Relaxed structures from a DFT study of these cases:
- solid Y(ptac)3(bipy); molecular crystal, hypothetical packing copied from the Er analogue
- gaseous Y(ptac)3(bipy); hypothetical packing copied from the Er analogue

They can include metastable forms, forms that only their symmetry keeps from distorting, and reference structures, such as a clean host or a free molecule. Many lattices were held, and may come from another functional.

The crystal (YC34H38N2O6F9), relaxed in rev-vdW-DF2 with the lattice free:
{"group": "P-1", "cell": {"a": 9.473, "b": 11.979, "c": 17.473, "alpha": 98.97, "beta": 102.96, "gamma": 102.41}, "sites": [["C", "2i", 0.0338, 0.218, 0.0359], ["C", "2i", 0.0417, 0.5296, 0.8365], ["C", "2i", 0.0738, 0.5839, 0.7752], ["C", "2i", 0.1201, 0.1833, 0.3276], ["C", "2i", 0.1263, 0.2387, 0.577], ["C", "2i", 0.1431, 0.4745, 0.875], ["C", "2i", 0.165, 0.1603, 0.7038], ["C", "2i", 0.1788, 0.6245, 0.5442], ["C", "2i", 0.1913, 0.2494, 0.0956], ["C", "2i", 0.2077, 0.7528, 0.2728], ["C", "2i", 0.2091, 0.5834, 0.7566], ["C", "2i", 0.2267, 0.1803, 0.6307], ["C", "2i", 0.2287, 0.0626, 0.5821], ["C", "2i", 0.2532, 0.1556, 0.1066], ["C", "2i", 0.2713, 0.2697, 0.3349], ["C", "2i", 0.2759, 0.476, 0.852], ["C", "2i", 0.33, 0.6614, 0.5248], ["C", "2i", 0.3359, 0.5686, 0.4541], ["C", "2i", 0.3437, 0.7, 0.2833], ["C", "2i", 0.3462, 0.7815, 0.5021], ["C", "2i", 0.3606, 0.9485, 0.1257], ["C", "2i", 0.3663, 0.3544, 0.9487], ["C", "2i", 0.3703, 0.6053, 0.0938], ["C", "2i", 0.3827, 0.2651, 0.6665], ["C", "2i", 0.3846, 0.6698, 0.0349], ["C", "2i", 0.3897, 0.4204, 0.891], ["C", "2i", 0.3973, 0.1702, 0.159], ["C", "2i", 0.3973, 0.2614, 0.3901], ["C", "2i", 0.4057, 0.9113, 0.8819], ["C", "2i", 0.4546, 0.9268, 0.7481], ["C", "2i", 0.4583, 0.6614, 0.5962], ["C", "2i", 0.4712, 0.0685, 0.1632], ["C", "2i", 0.4802, 0.3091, 0.9862], ["C", "2i", 0.4851, 0.7757, 0.3184], ["F", "2i", 0.0061, 0.3109, 0.004], ["F", "2i", 0.0139, 0.1281, 0.9727], ["F", "2i", 0.0219, 0.2415, 0.3512], ["F", "2i", 0.0537, 0.1246, 0.25], ["F", "2i", 0.0764, 0.8147, 0.9269], ["F", "2i", 0.1027, 0.6967, 0.3057], ["F", "2i", 0.1313, 0.1011, 0.3732], ["F", "2i", 0.1395, 0.7401, 0.1928], ["F", "2i", 0.2419, 0.8693, 0.3067], ["H", "2i", 0.0051, 0.3743, 0.2571], ["H", "2i", 0.0121, 0.1802, 0.5536], ["H", "2i", 0.0506, 0.1022, 0.6828], ["H", "2i", 0.0623, 0.4697, 0.1467], ["H", "2i", 0.0871, 0.6166, 0.4906], ["H", "2i", 0.1128, 0.0078, 0.5567], ["H", "2i", 0.1188, 0.4312, 0.9227], ["H", "2i", 0.1202, 0.3221, 0.6109], ["H", "2i", 0.161, 0.2439, 0.7387], ["H", "2i", 0.1646, 0.5399, 0.5624], ["H", "2i", 0.1685, 0.6904, 0.5928], ["H", "2i", 0.1695, 0.2564, 0.5253], ["H", "2i", 0.1891, 0.0689, 0.0718], ["H", "2i", 0.2352, 0.1191, 0.7439], ["H", "2i", 0.241, 0.6259, 0.7099], ["H", "2i", 0.2437, 0.5616, 0.4009], ["H", "2i", 0.2446, 0.7795, 0.456], ["H", "2i", 0.2604, 0.3397, 0.965], ["H", "2i", 0.2653, 0.9348, 0.1526], ["H", "2i", 0.2668, 0.5874, 0.1127], ["H", "2i", 0.2789, 0.0739, 0.5317], ["H", "2i", 0.29, 0.0132, 0.6194], ["H", "2i", 0.2913, 0.7024, 0.0066], ["H", "2i", 0.3161, 0.9365, 0.0602], ["H", "2i", 0.3231, 0.4822, 0.4701], ["H", "2i", 0.3234, 0.8262, 0.8549], ["H", "2i", 0.3455, 0.9805, 0.8784], ["H", "2i", 0.3584, 0.8509, 0.5545], ["H", "2i", 0.3737, 0.8416, 0.7196], ["H", "2i", 0.3828, 0.1953, 0.4259], ["H", "2i", 0.3946, 0.9958, 0.745], ["H", "2i", 0.4187, 0.8797, 0.1364], ["H", "2i", 0.4422, 0.8054, 0.4769], ["H", "2i", 0.4429, 0.5916, 0.4379], ["H", "2i", 0.4544, 0.9142, 0.9459], ["H", "2i", 0.461, 0.0588, 0.2861], ["H", "2i", 0.4633, 0.2588, 0.0319], ["H", "2i", 0.4931, 0.8682, 0.3368], ["N", "2i", 0.3089, 0.532, 0.7944], ["N", "2i", 0.4798, 0.5614, 0.1304], ["O", "2i", 0.2449, 0.3577, 0.1279], ["O", "2i", 0.2606, 0.3418, 0.2887], ["O", "2i", 0.3071, 0.5891, 0.2572], ["O", "2i", 0.3875, 0.3726, 0.6846], ["O", "2i", 0.4316, 0.5866, 0.6388], ["O", "2i", 0.4754, 0.269, 0.2021], ["Y", "2i", 0.4463, 0.4531, 0.2427]]}

A free molecule (34 C, 9 F, 38 H, 2 N, 6 O and 1 Y atoms), relaxed in rev-vdW-DF2:
90
pbc="F F F"
H 3.822 0.18 4.351
H 3.394 5.78 0.192
H 2.507 -1.836 3.592
H 1.972 5.486 -1.873
H 3.742 2.248 2.984
H 3.607 3.887 1.78
H -2.892 -3.454 -1.09
H -2.542 4.432 0.474
H 2.373 -1.92 -4.201
H 1.161 -1.646 1.479
H 0.81 3.292 -2.214
H -3.861 -2.461 3.117
H -4.347 -1.904 1.492
H -3.11 -1 2.41
H -2.199 -4.917 0.763
H -3.848 -4.242 0.646
H -3.219 -4.775 2.216
H -0.403 -3.614 2.154
H -1.576 -3.498 3.491
H -0.829 -2.015 2.832
H 0.282 2.286 3.283
H -0.36 3.47 4.459
H 0.307 4.033 2.901
H -1.887 1 3.313
H -3.442 1.828 3.019
H -2.537 2.15 4.523
H -2.539 4.619 4.041
H -3.462 4.357 2.546
H -1.925 5.267 2.504
H 3.69 -4.49 -0.661
H 3.02 -2.993 0.052
H 4.224 -2.897 -1.263
H 0.199 -4.336 -2.077
H 0.648 -3.82 -0.432
H 1.343 -5.319 -1.122
H 1.928 -4.188 -3.978
H 2.988 -5.213 -2.984
H 3.6 -3.67 -3.617
F -1.362 -2.732 -4.241
F -3.151 -1.455 -4.192
F -3.237 -3.498 -3.393
F -1.548 4.529 -3.013
F -3.441 3.416 -2.922
F -3.141 5.176 -1.646
F 3 1.571 -4.676
F 0.966 1.268 -5.447
F 2.512 -0.244 -5.815
O -1.351 -0.736 -2.226
O -1.349 2.119 -1.601
O 1.11 0.781 -2.729
O -1.161 -1.117 0.524
O -0.852 1.633 1.076
O 1.252 -1.469 -1.104
C 3.222 0.211 3.44
C 2.869 4.843 -0.001
C 2.497 -0.905 3.025
C 2.084 4.687 -1.14
C 3.175 1.371 2.673
C 2.985 3.781 0.892
C -2.3 -2.552 -0.975
C -2.011 3.515 0.239
C 1.934 -1.383 -3.367
C 1.748 -0.807 1.855
C 1.43 3.471 -1.333
C 2.394 1.396 1.51
C 2.3 2.588 0.631
C -1.992 -1.825 -2.126
C -1.909 3.145 -1.101
C 1.638 -0.032 -3.549
C -1.895 -2.139 0.316
C -1.489 2.712 1.286
C 1.757 -2.04 -2.126
N 1.69 0.312 1.12
N 1.522 2.454 -0.465
C -2.451 -2.383 -3.489
C -2.524 4.074 -2.167
C 2.026 0.63 -4.886
C -3.495 -2.005 2.183
C -2.943 -4.282 1.27
C -1.224 -3.006 2.571
C -0.272 3.229 3.387
C -2.432 1.946 3.445
C -2.445 4.411 2.963
C 3.358 -3.463 -0.883
C 1.027 -4.289 -1.352
C 2.71 -4.17 -3.204
C -2.385 -2.886 1.569
C -1.676 3.102 2.762
C 2.217 -3.493 -1.92
Y -0.023 0.434 -0.751

A free molecule (34 C, 9 F, 38 H, 2 N, 6 O and 1 Y atoms), relaxed in rev-vdW-DF2:
90
pbc="F F F"
H 4.659 -3.31 -1.141
H 5.053 3.445 -2.9
H 2.379 -4.105 -0.409
H 2.885 4.728 -2.742
H 4.957 -0.925 -1.754
H 5.078 1.049 -2.256
H -3.945 -1.356 1.787
H 2.137 4.036 2.401
H -3.244 -0.062 -3.992
H 0.51 -2.429 -0.325
H 0.852 3.528 -1.897
H -0.972 -2.503 4.837
H -1.954 -1.07 4.425
H -0.247 -1.157 3.908
H -3.238 -3.707 2.053
H -3.663 -2.665 3.441
H -2.631 -4.087 3.683
H -0.728 -3.879 1.339
H -0.273 -4.141 3.042
H 0.471 -2.804 2.118
H 3.79 -0.06 1.404
H 5.064 0.427 2.56
H 4.648 1.494 1.192
H 2.129 -0.374 3.279
H 1.841 0.927 4.468
H 3.404 0.066 4.459
H 3.112 3.149 4.249
H 4.268 3.388 2.908
H 4.643 2.248 4.219
H -4.743 -3.24 -2.51
H -4.741 -1.512 -2.954
H -4.365 -2 -1.283
H -1.527 -2.886 -4.457
H -3.081 -2.114 -4.856
H -3.045 -3.814 -4.329
H -2.616 -4.44 -1.955
H -2.193 -3.2 -0.739
H -1.038 -3.608 -2.032
F -5.005 0.997 -0.889
F -4.947 1.974 1.078
F -5.681 -0.089 0.892
F 0.341 5.677 -0.251
F -1.127 5.384 1.36
F 0.937 5.95 1.846
F -1.203 2.751 -4.946
F -2.662 3.537 -3.503
F -3.282 2.042 -4.985
O -2.431 1.073 0.097
O -0.228 2.974 0.313
O -0.936 1.687 -2.351
O -0.712 -0.786 1.254
O 1.465 0.993 1.242
O -1.16 -0.978 -1.573
C 3.814 -2.621 -1.088
C 4.14 2.965 -2.543
C 2.557 -3.065 -0.682
C 2.947 3.678 -2.455
C 3.981 -1.282 -1.43
C 4.155 1.621 -2.178
C -3.075 -0.848 1.385
C 1.617 3.279 1.822
C -2.465 0.067 -3.246
C 1.516 -2.141 -0.631
C 1.814 3.018 -1.982
C 2.887 -0.41 -1.351
C 2.974 1.024 -1.717
C -3.289 0.31 0.633
C 0.531 3.682 1.046
C -1.852 1.312 -3.153
C -1.777 -1.309 1.717
C 2.024 1.923 1.904
C -2.064 -1.048 -2.463
N 1.674 -0.849 -0.948
N 1.829 1.732 -1.607
C -4.741 0.793 0.431
C 0.17 5.181 1.016
C -2.265 2.41 -4.151
C -1.164 -1.745 4.061
C -2.858 -3.264 2.988
C -0.458 -3.369 2.279
C 4.233 0.794 1.936
C 2.599 0.461 3.818
C 3.83 2.64 3.588
C -4.238 -2.275 -2.342
C -2.589 -2.823 -4.174
C -2.106 -3.476 -1.8
C -1.589 -2.438 2.747
C 3.178 1.485 2.821
C -2.743 -2.408 -2.698
Y -0.197 0.771 -0.378
